Calculated properties

Q: What does r2SCAN on r2SCAN+rVV10 geometries give for hexagonal 2H-MoTe2 (P63/mmc) with Mo sites 3.12% occupied by Nb (4.1×10²⁰ dopants/cm³) (non-SOC calculation, bulk layered phase, ordered array of charge-neutral dopants, undoped lattice constants from r2SCAN+rVV10) (remark: not checked against measurements)?
A: The energy shift of the top of the valence band on doping, with the cores of the host atoms lined up is 0.037 eV, the unfolded spectral weight of the valence band maximum is 97 %, the fraction of the valence band edge state on niobium is 2.7 %, the CBM shift upon doping, with host-core alignment is 0.020 eV, the Bloch character retained by the conduction band edge is 99 % and the niobium character of the conduction band edge is 0.9 %.

Q: What does r2SCAN give for the F-43m GaAs host with carbon incorporated at 1.56% of the arsenic lattice positions (3.4×10²⁰ cm⁻³) (periodic dopants in the neutral charge state, lattice vectors of the r2SCAN-relaxed undoped host, spin-orbit effects omitted) (remark: not checked against measurements)?
A: The energy shift of the top of the valence band on doping, with the cores of the host atoms lined up is 0.014 eV, the unfolded spectral weight of the valence band maximum is 99 %, the fraction of the valence band edge state on carbon is 0.9 %, the CBM shift upon doping, with host-core alignment is -0.067 eV, the Bloch character retained by the conduction band edge is 92 % and the carbon character of the conduction band edge is 1.9 %.

Task: estimate the r2SCAN result for the Ia-3 phase of In2O3 with scandium incorporated at 3.12% of its indium sites (9.5×10²⁰ dopants per cm³) (periodically repeated neutral dopants, site with 6 O neighbors and point symmetry 2, r2SCAN lattice constants of the pristine host, no SOC) (remark: not checked against measurements; another form is close in energy, and other methods may prefer it).
Answer: energy shift of the top of the valence band on doping, with the cores of the host atoms lined up -0.002 eV, unfolded spectral weight of the valence band maximum 96 %, fraction of the valence band edge state on scandium 0.1 %, CBM shift upon doping, with host-core alignment 0.094 eV, Bloch character retained by the conduction band edge 98 % and scandium character of the conduction band edge 0.6 %

Task: estimate the HSE06 on r2SCAN geometries result for the F-43m GaAs host with silicon incorporated at 3.7% of the arsenic lattice positions (8.1×10²⁰ cm⁻³) (periodic dopants in the neutral charge state, lattice vectors of the r2SCAN-relaxed undoped host, spin-orbit effects omitted) (remark: not checked against measurements).
Answer: energy shift of the top of the valence band on doping, with the cores of the host atoms lined up 0.158 eV, unfolded spectral weight of the valence band maximum 94 %, fraction of the valence band edge state on silicon 5.0 %, CBM shift upon doping, with host-core alignment 0.089 eV, Bloch character retained by the conduction band edge 95 % and silicon character of the conduction band edge 0.6 %

Q: What does TASK on r2SCAN geometries give for Sn-doped 4H-SiC (P6₃mc, 1.56% of C sites substituted, 7.6×10²⁰ cm⁻³) (neutral impurity under periodic boundary conditions, hexagonal-layer site surrounded by 4 Si, site-symmetry group 3m, cell held at the undoped r2SCAN lattice, without spin-orbit coupling) (remark: not checked against measurements; another form is close in energy, and other methods may prefer it)?
A: The energy shift of the top of the valence band on doping, with the cores of the host atoms lined up is -0.144 eV, the unfolded spectral weight of the valence band maximum is 80 %, the fraction of the valence band edge state on tin is 1.7 %, the CBM shift upon doping, with host-core alignment is -0.044 eV, the Bloch character retained by the conduction band edge is 94 % and the tin character of the conduction band edge is 2.4 %.

Q: What does TASK on r2SCAN geometries give for the F-43m phase of GaAs with B-for-Ga substitution at 6.25% of the Ga positions (doping level 1.4×10²¹ cm⁻³) (periodic dopants in the neutral charge state, lattice vectors of the r2SCAN-relaxed undoped host, spin-orbit effects omitted) (remark: not checked against measurements)?
A: The energy shift of the top of the valence band on doping, with the cores of the host atoms lined up is 0.014 eV, the unfolded spectral weight of the valence band maximum is 96 %, the fraction of the valence band edge state on boron is 0.9 %, the CBM shift upon doping, with host-core alignment is -0.181 eV, the Bloch character retained by the conduction band edge is 94 % and the boron character of the conduction band edge is 4.7 %.

Q: What does LAK on r2SCAN geometries give for the F-43m SiGe host with carbon incorporated at 3.12% of the germanium lattice positions (7.3×10²⁰ cm⁻³) (ordered alloy, neutral dopants in a periodic supercell, undoped r2SCAN lattice parameters, without SOC) (remark: not checked against measurements)?
A: The energy shift of the top of the valence band on doping, with the cores of the host atoms lined up is -0.010 eV, the unfolded spectral weight of the valence band maximum is 96 %, the fraction of the valence band edge state on carbon is 1.1 %, the CBM shift upon doping, with host-core alignment is -0.044 eV, the Bloch character retained by the conduction band edge is 86 % and the carbon character of the conduction band edge is 2.1 %.

Q: What does r2SCAN give for Si3Ge (P-4m2) with In on 4.17% of the Si sites (1.5×10²¹ cm⁻³) (ordered alloy, periodic array of neutral dopants, site beside 2 Si and 2 Ge, at the undoped r2SCAN lattice, site symmetry mm2, no spin-orbit coupling) (remark: not checked against measurements; another form is close in energy, and other methods may prefer it)?
A: The energy shift of the top of the valence band on doping, with the cores of the host atoms lined up is 0.281 eV, the unfolded spectral weight of the valence band maximum is 84 %, the fraction of the valence band edge state on indium is 9.2 %, the CBM shift upon doping, with host-core alignment is 0.084 eV, the Bloch character retained by the conduction band edge is 97 % and the indium character of the conduction band edge is 2.4 %.

Task: estimate the HSE06 on r2SCAN geometries result for ZnO (P63mc) at a doping level of 1.2×10²¹ cm⁻³ (2.78% substitution of Zn by Ta) (neutral dopants in a periodic supercell, lattice constants fixed at the undoped r2SCAN values, 3m site symmetry, without SOC) (remark: not checked against measurements; its carriers are neither clearly free nor bound).
Answer: energy shift of the top of the valence band on doping, with the cores of the host atoms lined up -0.039 eV, unfolded spectral weight of the valence band maximum 77 % and fraction of the valence band edge state on tantalum 0.1 %

Task: estimate the HSE06 on r2SCAN geometries result for Bi-doped Ge (Fd-3m, 6.8×10²⁰ cm⁻³, 1.56 at.% substitutional Bi) (neutral dopants in a periodic supercell, undoped r2SCAN lattice parameters, without SOC, CBM taken at L) (remark: not checked against measurements).
Answer: energy shift of the top of the valence band on doping, with the cores of the host atoms lined up -0.041 eV, unfolded spectral weight of the valence band maximum 99 %, fraction of the valence band edge state on bismuth 2.2 %, CBM shift upon doping, with host-core alignment -0.100 eV, Bloch character retained by the conduction band edge 95 % and bismuth character of the conduction band edge 2.8 %

Task: estimate the LAK on r2SCAN geometries result for GaAs (F-43m) with Cd on 1.56% of the Ga sites (3.4×10²⁰ cm⁻³) (periodic array of neutral dopants, at the undoped r2SCAN lattice, no spin-orbit coupling) (remark: not checked against measurements).
Answer: energy shift of the top of the valence band on doping, with the cores of the host atoms lined up 0.082 eV, unfolded spectral weight of the valence band maximum 90 %, fraction of the valence band edge state on cadmium 2.7 %, CBM shift upon doping, with host-core alignment 0.026 eV, Bloch character retained by the conduction band edge 97 % and cadmium character of the conduction band edge 0.1 %

Q: What does r2SCAN give for GaN:Mg (P6_3mc, N_Mg = 9.2×10²⁰ cm⁻³, substitutional on 2.08% of the Ga sublattice) (periodic dopants in the neutral charge state, lattice vectors of the r2SCAN-relaxed undoped host, spin-orbit effects omitted) (remark: not checked against measurements)?
A: The energy shift of the top of the valence band on doping, with the cores of the host atoms lined up is 0.046 eV, the unfolded spectral weight of the valence band maximum is 96 %, the fraction of the valence band edge state on magnesium is 0.3 %, the CBM shift upon doping, with host-core alignment is 0.076 eV, the Bloch character retained by the conduction band edge is 99 % and the magnesium character of the conduction band edge is 0.2 %.

Q: What does r2SCAN give for Al-substituted 3C-SiC (F-43m, 0.926% of the Si sublattice, dopant concentration 4.5×10²⁰ cm⁻³) (periodic dopants in the neutral charge state, lattice vectors of the r2SCAN-relaxed undoped host, spin-orbit effects omitted) (remark: not checked against measurements)?
A: The energy shift of the top of the valence band on doping, with the cores of the host atoms lined up is 0.047 eV, the unfolded spectral weight of the valence band maximum is 91 %, the fraction of the valence band edge state on aluminum is 1.2 %, the CBM shift upon doping, with host-core alignment is 0.024 eV, the Bloch character retained by the conduction band edge is 100 % and the aluminum character of the conduction band edge is 0.4 %.

Q: What does r2SCAN give for the Ia-3 phase of In2O3 in which gallium substitutes for 6.25% of the indium atoms (1.9×10²¹ dopants per cm³) (periodically repeated neutral dopants, site with 6 O neighbors and point symmetry -3, r2SCAN lattice constants of the pristine host, no SOC) (remark: not checked against measurements; another form is close in energy, and other methods may prefer it)?
A: The energy shift of the top of the valence band on doping, with the cores of the host atoms lined up is 0.028 eV, the unfolded spectral weight of the valence band maximum is 96 %, the fraction of the valence band edge state on gallium is 0.5 %, the CBM shift upon doping, with host-core alignment is -0.017 eV, the Bloch character retained by the conduction band edge is 100 % and the gallium character of the conduction band edge is 3.2 %.

Task: estimate the HSE06 on r2SCAN geometries result for 4H-SiC (P63mc) with As on 1.56% of the Si sites (7.6×10²⁰ cm⁻³) (periodic array of neutral dopants, site beside 4 C (quasi-cubic), at the undoped r2SCAN lattice, site symmetry 3m, no spin-orbit coupling) (remark: not checked against measurements; another form is close in energy, and other methods may prefer it).
Answer: energy shift of the top of the valence band on doping, with the cores of the host atoms lined up -0.023 eV, unfolded spectral weight of the valence band maximum 99 %, fraction of the valence band edge state on arsenic 0.2 %, CBM shift upon doping, with host-core alignment -0.067 eV, Bloch character retained by the conduction band edge 86 % and arsenic character of the conduction band edge 3.1 %

Q: What does HSE06 on r2SCAN geometries give for InGaZnO4 (space group R3m) doped with 1.4×10²¹ cm⁻³ Nb on 11.1% of the Ga sites (crystalline, separate Ga and Zn layers, periodic dopants (q = 0, site sym. m), undoped r2SCAN cell, w/o SOC) (remark: not checked against measurements; another form is close in energy, and other methods may prefer it)?
A: The energy shift of the top of the valence band on doping, with the cores of the host atoms lined up is -0.061 eV, the unfolded spectral weight of the valence band maximum is 94 %, the fraction of the valence band edge state on niobium is 0.3 %, the difference in valence band edge energy between spin channels (minority minus majority) is 0.009 eV, the CBM shift upon doping, with host-core alignment is -0.087 eV and the Bloch character retained by the conduction band edge is 96 %.